Calculated properties

SrLaMgSbO6 (Pc) by r2SCAN -> total magnetic moment per atom 0.00 Bohr magnetons per atom
trigonal Ca4Ta2O9 (No. 165) by HSE06 -> total magnetic moment per atom 0.00 Bohr magnetons per atom
monoclinic BaMn2Ru4O11 (No. 15) by r2SCAN -> total magnetic moment per atom 0.11 Bohr magnetons per atom
Ge (P43212) by r2SCAN -> total magnetic moment per atom 0.00 Bohr magnetons per atom
orthorhombic K4ZnBi2 (No. 20) by r2SCAN -> total magnetic moment per atom 0.00 Bohr magnetons per atom
NaCaMnO4 (Cmcm) by r2SCAN+U -> total magnetic moment per atom 0.00 Bohr magnetons per atom
Cs2Te2 (Pbam) by HSEsol -> total magnetic moment per atom 0.00 Bohr magnetons per atom
tetragonal Ag2CuAsSe4 (No. 82) by HSE06 -> total magnetic moment per atom 0.00 Bohr magnetons per atom
monoclinic Na2BeSiO4 (No. 14) by r2SCAN -> total magnetic moment per atom 0.00 Bohr magnetons per atom
trigonal Sb4SiSe4 (No. 164) by r2SCAN+D4 -> total magnetic moment per atom 0.00 Bohr magnetons per atom
tetragonal La4Cu3Bi8 (No. 115) by r2SCAN -> total magnetic moment per atom 0.00 Bohr magnetons per atom
tetragonal Cu2BeGeSe4 (No. 82) by HSE06 -> total magnetic moment per atom 0.00 Bohr magnetons per atom
orthorhombic Ni3Rh5 (No. 65) by PBEsol -> total magnetic moment per atom 0.36 Bohr magnetons per atom
tetragonal BaSrNb2O6 (No. 123) by r2SCAN -> total magnetic moment per atom 0.00 Bohr magnetons per atom
rhombohedral La5Se4Br (No. 166) by r2SCAN+rVV10 -> total magnetic moment per atom 0.00 Bohr magnetons per atom
orthorhombic Dy5Sb2 (No. 63) by r2SCAN+rVV10 (remark: 4f moments left out) -> total magnetic moment per atom 0.00 Bohr magnetons per atom
tetragonal AgZnGaS3 (No. 122) by r2SCAN -> total magnetic moment per atom 0.00 Bohr magnetons per atom
orthorhombic SrCa2CdO4 (No. 65) by r2SCAN -> total magnetic moment per atom 0.00 Bohr magnetons per atom
orthorhombic Cs2Ag3In (No. 51) by r2SCAN -> total magnetic moment per atom 0.00 Bohr magnetons per atom
HgZn2S3 (Fdd2) by r2SCAN+rVV10 -> total magnetic moment per atom 0.00 Bohr magnetons per atom
tetragonal Pu2AlSi2 (No. 127) by r2SCAN -> total magnetic moment per atom 0.00 Bohr magnetons per atom
monoclinic Pb2WO5 (No. 12) by r2SCAN -> total magnetic moment per atom 0.00 Bohr magnetons per atom
orthorhombic MgP2 (No. 33) by r2SCAN+rVV10 -> total magnetic moment per atom 0.00 Bohr magnetons per atom
triclinic Sb4Cl13F7 (No. 1) by r2SCAN+D4 -> total magnetic moment per atom 0.00 Bohr magnetons per atom
Ti4ZnGa5 (P4/m) by r2SCAN -> total magnetic moment per atom 0.00 Bohr magnetons per atom
langasite Ba3Fe3TaSi2O14 by r2SCAN (remark: the magnetic order is undecided) -> total magnetic moment per atom 0.22 Bohr magnetons per atom
monoclinic KNbO2(SeO4)·H2O (No. 14) by HSE06 -> total magnetic moment per atom 0.00 Bohr magnetons per atom
trigonal Sc4In2O9 (No. 165) by r2SCAN -> total magnetic moment per atom 0.00 Bohr magnetons per atom
cubic SrRu2 (No. 227) by r2SCAN -> total magnetic moment per atom 0.75 Bohr magnetons per atom
cubic AcVO3 (No. 221) by r2SCAN -> total magnetic moment per atom 0.00 Bohr magnetons per atom
NdScGe (I4/mmm) by r2SCAN+rVV10 (remark: 4f moments left out) -> total magnetic moment per atom 0.33 Bohr magnetons per atom
orthorhombic CsMgGaF6 (No. 74) by r2SCAN+rVV10 -> total magnetic moment per atom 0.00 Bohr magnetons per atom